DFT results

Q: What does r²SCAN+rVV10 give for the reaction Si-C + H2O → Si-OH + H-C of one molecule with one Si-C bond in Si32C16O48H32 model of organosilicate glass (SiCOH) in which one bridge in four is CH2 (single representative site, Si-C length 1.86 Å, attacked Si coordination 2 O + 2 C, leaving C coordination 2 H + 2 Si, angles at C of 108, 110 and 118 deg to the bond, intact molecule beside it) (remark: the glass is a bond-switching model)?
A: The Si(attacked)–C(leaving) distance is 1.85 angstrom, the Si–O distance (attacked atom to the molecule's O) is 3.42 angstrom, the distance between the attacking molecule's oxygen and the transferring hydrogen is 0.97 angstrom and the distance between the leaving C and the transferred H is 3.03 angstrom.